Q: What does r2SCAN ΔSCF give for a F–N defect pair (F_O–N_O) in monoclinic HfO2 (space group P21/c) (charge 0, on the O site with 3 Hf at 2.04 to 2.14 Å and the O site with 4 Hf at 2.14 to 2.25 Å, atom: N with 4 Hf at 2.11 to 2.19 Å, 1 F at 2.54 Å and 3 O at 2.63 to 2.72 Å, part of the defect) (remark: such values missed their lab check)?
A: The core-level N 1s binding-energy shift (relative to N on O's site at charge -1) is 0.37 eV, the initial-state part of the N 1s shift (relative to N on O's site at charge -1) is 0.36 eV and the final-state (screening) part of the N 1s shift (relative to N on O's site at charge -1) is 0.01 eV.

Task: estimate the binary-encounter-Bethe (BEB) theory on Hartree-Fock orbitals with an ωB97M-V threshold result for gaseous Zn(Me-amd)2 (name: bis(N,N'-dimethylacetamidinato)zinc) (remark: not checked against measurements).
Answer: total electron-impact ionization cross section at 50 eV 29.0 Å², total electron-impact ionization cross section at 70 eV 31.2 Å², total electron-impact ionization cross section at 100 eV 30.8 Å², total electron-impact ionization cross section at 200 eV 25.1 Å², total electron-impact ionization cross section at 500 eV 15.2 Å² and total electron-impact ionization cross section at 1000 eV 9.38 Å²